Simulation summary

- gaseous Ni(CO)3(thf), name: tricarbonyl(tetrahydrofuran)nickel: G0W0@ωB97X-D3(BJ)//ωB97X-D3(BJ) (remark: not checked against measurements) binding energy of occupied level 7 (counted from the highest, with levels of like energy grouped) 13.2 eV, binding energy of occupied level 8 (counted from the highest, with levels of like energy grouped) 14.3 eV, binding energy of occupied level 9 (counted from the highest, with levels of like energy grouped) 14.4 eV, binding energy of occupied level 10 (counted from the highest, with levels of like energy grouped) 14.7 eV, binding energy of occupied level 11 (counted from the highest, with levels of like energy grouped) 15.1 eV, binding energy of occupied level 12 (counted from the highest, with levels of like energy grouped) 15.5 eV
- gaseous norbornadiene, name: bicyclo[2.2.1]hepta-2,5-diene: G0W0@ωB97X-D3(BJ)//ωB97X-D3(BJ) binding energy of occupied level 7 (counted from the highest, with levels of like energy grouped) 14.4 eV, binding energy of occupied level 8 (counted from the highest, with levels of like energy grouped) 16.2 eV, binding energy of occupied level 9 (counted from the highest, with levels of like energy grouped) 17.0 eV, binding energy of occupied level 10 (counted from the highest, with levels of like energy grouped) 17.5 eV, binding energy of occupied level 11 (counted from the highest, with levels of like energy grouped) 18.6 eV
- gaseous TiF3(OH), name: trifluoro(hydroxo)titanium: G0W0@ωB97X-D3(BJ)//ωB97X-D3(BJ) (remark: not checked against measurements) binding energy of occupied level 7 (counted from the highest, with levels of like energy grouped) 18.3 eV, binding energy of occupied level 8 (counted from the highest, with levels of like energy grouped) 31.7 eV, binding energy of occupied level 9 (counted from the highest, with levels of like energy grouped) 36.3 eV
- gaseous Rh(hfac)(C2H4), name: (ethylene)(hexafluoroacetylacetonato)rhodium: G0W0@ωB97X-D3(BJ)//ωB97X-D3(BJ) (remark: not checked against measurements) binding energy of occupied level 7 (counted from the highest, with levels of like energy grouped) 12.0 eV, binding energy of occupied level 8 (counted from the highest, with levels of like energy grouped) 12.5 eV, binding energy of occupied level 9 (counted from the highest, with levels of like energy grouped) 13.3 eV, binding energy of occupied level 10 (counted from the highest, with levels of like energy grouped) 14.3 eV, binding energy of occupied level 11 (counted from the highest, with levels of like energy grouped) 14.9 eV, binding energy of occupied level 12 (counted from the highest, with levels of like energy grouped) 15.1 eV
- gaseous SnCl2(NEt2), name: dichloro(diethylamido)tin: G0W0@ωB97X-D3(BJ)//ωB97X-D3(BJ) (remark: not checked against measurements) binding energy of occupied level 7 (counted from the highest, with levels of like energy grouped) 11.8 eV, binding energy of occupied level 8 (counted from the highest, with levels of like energy grouped) 12.0 eV, binding energy of occupied level 9 (counted from the highest, with levels of like energy grouped) 12.3 eV, binding energy of occupied level 10 (counted from the highest, with levels of like energy grouped) 13.2 eV, binding energy of occupied level 11 (counted from the highest, with levels of like energy grouped) 13.6 eV, binding energy of occupied level 12 (counted from the highest, with levels of like energy grouped) 13.9 eV